First-principles data

compound	symmetry	system	method	electron affinity (EA) [eV]
Cu2HgSiS3Se	Cm	(010) surface, 15.5 Å film	r²SCAN	4.73